DFT results

crystal, case, method, remark, vacuum work function [eV]
MoReSe4, "two-dimensional structure, same cell size and shape as MoReS4", GGA-PBEsol, -, 4.24
TiVSe2Te2, sheet, GGA-PBE, doubtful, 4.65